{"formula": "gaseous HfCp2Br2", "case": "name: dibromobis(cyclopentadienyl)hafnium", "xc": "binary-encounter-Bethe (BEB) theory on G0W0 levels//ωB97X-D3(BJ)", "remark": "not checked against measurements", "Maxwellian-averaged ionization rate coefficient at an electron temperature of 2 eV [m³/s]": 1.6e-15, "Maxwellian-averaged ionization rate coefficient at an electron temperature of 3 eV [m³/s]": 1.1e-14, "Maxwellian-averaged ionization rate coefficient at an electron temperature of 5 eV [m³/s]": 6.4e-14, "Maxwellian-averaged ionization rate coefficient at an electron temperature of 10 eV [m³/s]": 2.9e-13}
{"formula": "gaseous Cu(hfac)(vtms)", "case": "name: (hexafluoroacetylacetonato)(vinyltrimethylsilane)copper", "xc": "binary-encounter-Bethe (BEB) theory on G0W0 levels//ωB97X-D3(BJ)", "remark": "not checked against measurements", "Maxwellian-averaged ionization rate coefficient at an electron temperature of 2 eV [m³/s]": 5.2e-16, "Maxwellian-averaged ionization rate coefficient at an electron temperature of 3 eV [m³/s]": 4.6e-15, "Maxwellian-averaged ionization rate coefficient at an electron temperature of 5 eV [m³/s]": 3.4e-14, "Maxwellian-averaged ionization rate coefficient at an electron temperature of 10 eV [m³/s]": 2.1e-13}
{"formula": "gaseous Y(OH)(OEt)2", "case": "name: diethoxo(hydroxo)yttrium", "xc": "binary-encounter-Bethe (BEB) theory on Hartree-Fock orbitals with an ωB97M-V threshold", "remark": "not checked against measurements", "Maxwellian-averaged ionization rate coefficient at an electron temperature of 2 eV [m³/s]": 4.3e-16, "Maxwellian-averaged ionization rate coefficient at an electron temperature of 3 eV [m³/s]": 3.5e-15, "Maxwellian-averaged ionization rate coefficient at an electron temperature of 5 eV [m³/s]": 2.4e-14, "Maxwellian-averaged ionization rate coefficient at an electron temperature of 10 eV [m³/s]": 1.3e-13}
{"formula": "gaseous P(OH)(OiPr)2", "case": "name: hydroxydiisopropoxyphosphine", "xc": "binary-encounter-Bethe (BEB) theory on G0W0 levels//ωB97X-D3(BJ)", "remark": "not checked against measurements", "Maxwellian-averaged ionization rate coefficient at an electron temperature of 2 eV [m³/s]": 4.3e-16, "Maxwellian-averaged ionization rate coefficient at an electron temperature of 3 eV [m³/s]": 3.9e-15, "Maxwellian-averaged ionization rate coefficient at an electron temperature of 5 eV [m³/s]": 2.9e-14, "Maxwellian-averaged ionization rate coefficient at an electron temperature of 10 eV [m³/s]": 1.6e-13}
{"formula": "gaseous SiH3OO", "case": "name: silylperoxyl radical", "xc": "binary-encounter-Bethe (BEB) theory on G0W0 levels//ωB97X-D3(BJ)", "remark": "not checked against measurements", "Maxwellian-averaged ionization rate coefficient at an electron temperature of 2 eV [m³/s]": 8.1e-17, "Maxwellian-averaged ionization rate coefficient at an electron temperature of 3 eV [m³/s]": 8.7e-16, "Maxwellian-averaged ionization rate coefficient at an electron temperature of 5 eV [m³/s]": 7e-15, "Maxwellian-averaged ionization rate coefficient at an electron temperature of 10 eV [m³/s]": 4.3e-14}
{"formula": "gaseous FeI2(CO)", "case": "name: carbonyldiiodoiron", "xc": "binary-encounter-Bethe (BEB) theory on G0W0 levels//ωB97X-D3(BJ)", "remark": "not checked against measurements", "Maxwellian-averaged ionization rate coefficient at an electron temperature of 2 eV [m³/s]": 8.9e-16, "Maxwellian-averaged ionization rate coefficient at an electron temperature of 3 eV [m³/s]": 6.2e-15, "Maxwellian-averaged ionization rate coefficient at an electron temperature of 5 eV [m³/s]": 3.4e-14, "Maxwellian-averaged ionization rate coefficient at an electron temperature of 10 eV [m³/s]": 1.5e-13}
{"formula": "gaseous SnH2(NMe2)", "case": "name: (dimethylamido)dihydridotin", "xc": "binary-encounter-Bethe (BEB) theory on G0W0 levels//ωB97X-D3(BJ)", "remark": "not checked against measurements", "Maxwellian-averaged ionization rate coefficient at an electron temperature of 2 eV [m³/s]": 7.7e-16, "Maxwellian-averaged ionization rate coefficient at an electron temperature of 3 eV [m³/s]": 4.7e-15, "Maxwellian-averaged ionization rate coefficient at an electron temperature of 5 eV [m³/s]": 2.5e-14, "Maxwellian-averaged ionization rate coefficient at an electron temperature of 10 eV [m³/s]": 1.1e-13}
{"formula": "gaseous BMe(OtBu)", "case": "name: (tert-butoxo)(methyl)boron", "xc": "binary-encounter-Bethe (BEB) theory on G0W0 levels//ωB97X-D3(BJ)", "remark": "not checked against measurements", "Maxwellian-averaged ionization rate coefficient at an electron temperature of 2 eV [m³/s]": 5.6e-16, "Maxwellian-averaged ionization rate coefficient at an electron temperature of 3 eV [m³/s]": 3.7e-15, "Maxwellian-averaged ionization rate coefficient at an electron temperature of 5 eV [m³/s]": 2.3e-14, "Maxwellian-averaged ionization rate coefficient at an electron temperature of 10 eV [m³/s]": 1.2e-13}